DFT results

schiavinatoite (NbBO4) | r2SCAN+D4 | E_form -2.84 eV/atom
Na3WO4Br (P6_3mc, No. 186) | r²SCAN | calculated energy band gap 5.17 eV
HfO2: monoclinic HfO2 with 2 O added, in charge state −2, structure 8f466c | Our DFT code (PBEsol) | net change in energy since the start 0.10 eV
chlorine on the Si(111) surface strained by −1% | VASP (HSE06) | ionization energy 6.02 eV | electron affinity (EA) 4.94 eV
HgFe12O13Cl12 (Pm) | r2SCAN+U+rVV10 | E_form -1.36 eV/atom
LuGa2 (Imma), (103) surface | RPBE | activation barrier E_a for dissociating gaseous NH3 on the surface, calculated with the RPBE functional 0.21 eV | dissociation barrier of adsorbed NH3 (RPBE) 1.04 eV | E_TS for NH3 dissociation in RPBE 0.21 eV | non-dissociative NH3 adsorption energy with the RPBE functional -0.82 eV | E_ads(dissociated NH3, adjacent fragments, RPBE) -0.92 eV
GaSbO4 (P2/c, No. 13) | r²SCAN | volume per atom 10.6 A^3/atom
Tl2Sn2S3 (C2/c) | HSE06 | calculated energy band gap 1.10 eV